DFT results

Crystal  Symmetry  Functional  Volume [Å³/atom]
Al2TeO6  P42/mnm  DFT (r2SCAN)  9.6
Ti2ReN  R-3m  DFT (r2SCAN)  12.5
F1 Hf1 N1  C2221, no. 20  DFT (r2SCAN)  13.1
Au2 Ca4 O9  P-3c1, no. 165  DFT (r2SCAN)  13.7
F1 N3 Ta2  C2/m, no. 12  DFT (r2SCAN)  13.8
Os2 Re1 Sc1 Ti1 Zr1  P4mm, no. 99  DFT (r2SCAN)  16.4
Al1 O1 Sc2  P63/mmc, no. 194  DFT (r2SCAN)  15.6
C2 Te3 Y5  P63/mmc, no. 194  r2SCAN+rVV10  23.5